Simulation summary

Formula, System, Method, Remark, Bader charge of the Sc atom [e], Total Bader charge of the ligands [e], Outward displacement of the Sc atom [Å], Length of the Sc atom's shortest bond to the surface [Å], Number of the Sc atom's remaining bonds to the surface
ScF3(100) at its fivefold site, "top Sc atom (originally bonded to 5 F) carrying 3 tfac (the surface has 3 F fewer; tfac = trifluoroacetylacetonate), simulation cell with a 1.62 nm² cross-section parallel to the surface", r2SCAN+rVV10, a state may be metastable; crowded by its periodic images; includes a rearrangement of the surface, 2.30, -2.17, 1.20, 2.07, 4